r2SCAN+D3(BJ) run on InGaS₂ [R3m, no. 160], (0001) plane strained biaxially by -3% finished: ε⊥ (normal to the (0001) plane) = 1.796 %
DFT (r2SCAN) run on In₅PSb₄ [R3m, no. 160], (0001) plane strained biaxially by -3% finished: ε⊥ (normal to the (0001) plane) = 1.822 %
DFT (r2SCAN) run on wurtzite AlSb [P63mc], +0.75% biaxial strain in the (0001) plane finished: ε⊥ (normal to the (0001) plane) = -0.324 %
DFT (r2SCAN) run on Ga₂AlPAs₂ [P3m1, no. 156], (0001) plane strained biaxially by +0.75% finished: ε⊥ (normal to the (0001) plane) = -0.346 %
DFT (r2SCAN) run on Si2CGe [P63mc], -1.5% biaxial strain in the (0001) plane finished: ε⊥ (normal to the (0001) plane) = 0.655 %
DFT (r2SCAN) run on InGa₄P₃Sb₂ [R3m, no. 160], (0001) plane strained biaxially by -1.5% finished: ε⊥ (normal to the (0001) plane) = 0.713 %
DFT (r2SCAN) run on Cu3Sn [P63/mmc], +2% biaxial strain in the (0001) plane finished: ε⊥ (normal to the (0001) plane) = -1.702 %
DFT (r2SCAN) run on AcHgO6I [P312], -1.5% biaxial strain in the (0001) plane finished: ε⊥ (normal to the (0001) plane) = 1.920 %
DFT (r2SCAN) run on Mo2GaC MAX phase [P63/mmc], +1% biaxial strain in the (0001) plane finished: ε⊥ (normal to the (0001) plane) = -1.117 %
DFT (r2SCAN) run on MgYAu₂Cd₂ [P3̄m1, no. 164], (0001) plane strained biaxially by +1.5% finished: ε⊥ (normal to the (0001) plane) = -1.191 %
rVV10 run on SnSeTe [P3̄m1, no. 164], (0001) plane strained biaxially by -1.5% finished: ε⊥ (normal to the (0001) plane) = 2.513 %
DFT (r2SCAN) run on RuCo₂Ni₂ [R3̄m, no. 166], (0001) plane strained biaxially by +0.8% finished: ε⊥ (normal to the (0001) plane) = -0.489 %
DFT (r2SCAN) run on delafossite AgAlO2 [R-3m], +0.5% biaxial strain in the (0001) plane finished: ε⊥ (normal to the (0001) plane) = -0.134 %
DFT (r2SCAN) run on CsRb₂At₃ [P3̄m1, no. 164], (0001) plane strained biaxially by +1% finished: ε⊥ (normal to the (0001) plane) = -1.255 %
r2SCAN+D3(BJ) run on SnS₂ [R3̄m, no. 166], (0001) plane strained biaxially by -0.8% finished: ε⊥ (normal to the (0001) plane) = 0.573 %
DFT (r2SCAN) run on ZnS [P6₃mc, no. 186], (0001) plane strained biaxially by +3% finished: ε⊥ (normal to the (0001) plane) = -1.769 %
hybrid DFT (HSE06) run on HfSeH₂ [R3m, no. 160], (0001) plane strained biaxially by -1.5% finished: ε⊥ (normal to the (0001) plane) = 0.468 %
DFT (r2SCAN) run on ScGa₂AlN₄ [P3m1, no. 156], (0001) plane strained biaxially by -4.5% finished: ε⊥ (normal to the (0001) plane) = 2.841 %
DFT (PBEsol) run on AlBN₂ [R3m, no. 160], (0001) plane strained biaxially by +2% finished: ε⊥ (normal to the (0001) plane) = -0.594 %
DFT (r2SCAN) run on KAlSbH [R3m, no. 160], (0001) plane strained biaxially by -1% finished: ε⊥ (normal to the (0001) plane) = 0.423 %
DFT (r2SCAN) run on In₃GaS₃Se₃ [R3, no. 146], (0001) plane strained biaxially by -2% finished: ε⊥ (normal to the (0001) plane) = 1.715 %
DFT (r2SCAN) run on KCuCl₂ [R3̄m, no. 166], (0001) plane strained biaxially by -1% finished: ε⊥ (normal to the (0001) plane) = 0.822 %
hybrid DFT (HSE06) run on Mg₂CdHgTe₄ [P3m1, no. 156], (0001) plane strained biaxially by +1% finished: ε⊥ (normal to the (0001) plane) = -0.761 %
DFT (PBEsol) run on CeCuGe [P6₃/mmc, no. 194], (0001) plane strained biaxially by +0.8% finished: ε⊥ (normal to the (0001) plane) = -1.369 %
DFT (r2SCAN) run on Al₆As₅Sb [P3m1, no. 156], (0001) plane strained biaxially by +3% finished: ε⊥ (normal to the (0001) plane) = -1.368 %
DFT (r2SCAN) run on SrCaNI [P-3m1], -1.5% biaxial strain in the (0001) plane finished: ε⊥ (normal to the (0001) plane) = 0.747 %
hybrid DFT (HSE06) run on delafossite LaCuO₂ [R3̄m, no. 166], (0001) plane strained biaxially by -2.4% finished: ε⊥ (normal to the (0001) plane) = 1.773 %
DFT (r2SCAN) run on NaFeS₃ [R3̄, no. 148], (0001) plane strained biaxially by -1% finished: ε⊥ (normal to the (0001) plane) = 0.944 %
DFT (PBEsol) run on ScInN₂ [R3̄m, no. 166], (0001) plane strained biaxially by +0.75% finished: ε⊥ (normal to the (0001) plane) = -0.399 %
DFT (r2SCAN) run on Ge₆SiC [P3m1, no. 156], (0001) plane strained biaxially by +0.75% finished: ε⊥ (normal to the (0001) plane) = -0.231 %
DFT (r2SCAN) run on Cd4Hg2STe5 [P3m1], +1% biaxial strain in the (0001) plane finished: ε⊥ (normal to the (0001) plane) = -0.903 %
DFT (r2SCAN) run on Mg₂Co₃Ga [R3̄m, no. 166], (0001) plane strained biaxially by +2% finished: ε⊥ (normal to the (0001) plane) = -0.746 %